Computed values

HISS run on an N dangling bond (backed by three Ga) with added H near the interface of Si3N4 on the polar faces of Al0.25Ga0.75N, 1.0 Å into the Al0.25Ga0.75N from interface 2, the N face, (000-1), of Al0.25Ga0.75N against Si3N4 (remark: one site in one model; shallow levels aren't counted; a lower structure may be missing) finished: stable charge state across the Al0.25Ga0.75N band gap = 0.00 e
r2SCAN run on an N dangling bond (backed by three Al) with added H near the interface of Al2O3 on Al0.25Ga0.75N(0001), 1.3 Å into the Al0.25Ga0.75N from interface 2, the N face, (000-1), of Al0.25Ga0.75N against Al2O3 (remark: one site in one model; shallow levels aren't counted; a lower structure may be missing) finished: stable charge state across the Al0.25Ga0.75N band gap = 0.00 e